formula & symmetry & system & method & result & observed \\
\hline
GdRu$_{2}$ & Fd-3m, cubic & +2.4% (001) biaxial strain, out-of-plane dimension fixed & WC & density of states within about 0.2 eV of the Fermi energy 1.117 states/eV per atom; spin polarization P close to the Fermi level 20.80 %; largest local spin magnetic moment μ$_{spin}$ 6.982 μB & - \\
Pt3PdGeSi3 & Pm & - & r2SCAN & density of states within about 0.2 eV of the Fermi energy 0.232 states/eV per atom & - \\
ordered Ge$_{0.5}$Sn$_{0.5}$C & R3m, rhombohedral & uniaxially strained by +0.8% along [0001] & PBE & density of states within about 0.2 eV of the Fermi energy 0.076 states/eV per atom; total energy per atom referenced to zero strain 0.843 meV/atom; uniaxial stress (tension positive) 2.240 GPa & - \\
PdNi$_{3}$ & R-3m, rhombohedral & - & SCAN & density of states within about 0.2 eV of the Fermi energy 1.139 states/eV per atom; average v$_{F}$ 3.306 10⁵ m/s; spin polarization P close to the Fermi level -72.70 %; largest local spin magnetic moment μ$_{spin}$ 0.839 μB & - \\
CoFe & Pm-3m, cubic & - & PBE & density of states within about 0.2 eV of the Fermi energy 0.608 states/eV per atom; spin polarization P close to the Fermi level -50.34 %; largest local spin magnetic moment μ$_{spin}$ 2.937 μB & ordered moment = 2.9 μB (for Fe, ordered alloy, neutron diffraction and magnetometer) \\
Pb$_{5}$C$_{3}$Ge$_{2}$ & P3m1, trigonal & under 1.5 GPa & SCAN & density of states within about 0.2 eV of the Fermi energy 0.202 states/eV per atom & - \\
Be$_{3}$AlPBi$_{2}$ & P-6m2, hexagonal & under 8 GPa & WC & density of states within about 0.2 eV of the Fermi energy 0.222 states/eV per atom & - \\
Cu$_{2}$AsF & P-4m2, tetragonal & - & PBEsol & density of states within about 0.2 eV of the Fermi energy 0.236 states/eV per atom; average v$_{F}$ 6.986 10⁵ m/s & - \\